Crystal  Symmetry  Case  Method  Remark  Result
ordered CsTa0.5Nb0.5O3  Pmm2, No. 25  ε_biax = -3.6% in the (001) plane  PBE  doubtful  hole mass (harmonic mean over directions) 1.544 m_e
ordered In0.5Ga0.5S  I222, No. 23  -  r²SCAN  -  hole mass (harmonic mean over directions) 0.534 m_e
Li2SrSnS4  I-42m, No. 121  pressurized to 2 GPa  optB88-vdW  -  hole mass (harmonic mean over directions) 0.799 m_e
ordered GeS0.5Te0.5  Cm, No. 8  ε_biax = -2% in the (001) plane  PBE  -  hole mass (harmonic mean over directions) 0.188 m_e; energy relative to the unstrained cell 3.696 meV/atom; mean in-plane stress, positive in tension -1.232 GPa
YCuF2Cl2  P4mm, No. 99  -  vdW-DF-cx  doubtful  hole mass (harmonic mean over directions) 1.063 m_e
InGaAlP3  C222, No. 21  -  LDA  -  hole mass (harmonic mean over directions) 0.232 m_e
In2O3  Pbcn  -  PBE  doubtful  hole mass (harmonic mean over directions) 2.233 m_e
WMoSe4  -  sheet, +1% biaxial strain in its plane  r²SCAN  -  hole mass (harmonic mean over directions) 0.486 m_e; energy relative to the unstrained cell 2.747 meV/atom; mean in-plane stress, positive in tension 1.446 N/m
ordered Ga1.5In0.5O3  Cm, No. 8  pressurized to 4 GPa  optB88-vdW  doubtful  hole mass (harmonic mean over directions) 1.965 m_e
PbMgS2  R3m, No. 160  pressurized to 1.5 GPa  PBEsol  -  hole mass (harmonic mean over directions) 0.689 m_e
YSc2In2N5  R-3m, No. 166  ε_biax = +0.8% in the (0001) plane  PBE  -  hole mass (harmonic mean over directions) 0.422 m_e
PbBeS2  P-6m2, No. 187  -  rVV10  -  hole mass (harmonic mean over directions) 1.488 m_e